We ran r²SCAN on WTa$_4$Sc$_7$NaC$_9$F$_6$ (Cm) and found that its largest {hkl} Wulff area fraction is 70 %.
When Ta$_4$In$_{11}$Sc$_{12}$RbSe$_{36}$ (P$\bar{6}$m2) is calculated with r2SCAN+rVV10, the largest {hkl} Wulff area fraction is 67 %, the degree of flatness of the equilibrium particle shape is 5, the Wulff shape elongation is 1, the sphericity of the Wulff shape is 0.63 and the formation energy of a 5 nm nanoparticle is -1.162 eV per atom.
When Co$_9$Y$_2$Si (Immm) is calculated with r²SCAN (remark: 42% if the elements aren't told apart), the largest {hkl} Wulff area fraction is 25 %.
We ran r2SCAN+rVV10 on Hf$_6$Sc$_{23}$MgCsSe$_{32}$S$_{16}$ (P2/m) and found that its largest {hkl} Wulff area fraction is 80 %, its degree of flatness of the equilibrium particle shape is 7.01, its Wulff shape elongation is 1.06 and its formation energy of a 5 nm nanoparticle is -1.831 eV per atom.
When W$_7$Ta (P4/mmm) is calculated with r²SCAN (remark: 51% if the elements aren't told apart), the largest {hkl} Wulff area fraction is 34 %.
When WTa$_3$Sn$_2$MgLiO$_{16}$ (P1) is calculated with r²SCAN, the largest {hkl} Wulff area fraction is 20 %.
We ran r²SCAN on Mo$_8$InRbO$_{16}$ (P$\bar{1}$) and found that its largest {hkl} Wulff area fraction is 67 %.
We ran r²SCAN on Sc$_2$RbB$_2$O$_2$ (P$\bar{3}$m1) and found that its largest {hkl} Wulff area fraction is 73 %, its Wulff shape elongation is 1 and its sphericity of the Wulff shape is 0.53.